According to RPBE//r²SCAN+rVV10, the etch step (*O)SiF3 + H2O(g) → *OH + SiF3(OH)(g) (H2O breaking the last Si-O back bond; once the site has reacted with 2 HF) on α-cristobalite SiO2(101) with 4.9 NH2 per nm² (1.63 nm² cell) (remark: r2SCAN+rVV10 missed its lab check on barriers; the surface is metastable, as it has a lower form) has an activation barrier relative to the adsorbed reactants of 1.14 eV, a transition-state energy relative to the separated reactants of 1.20 eV, a reverse barrier from the adsorbed products of 1.39 eV and an overall energy barrier (largest increase from any state to a subsequent one, including desorption) of 1.20 eV.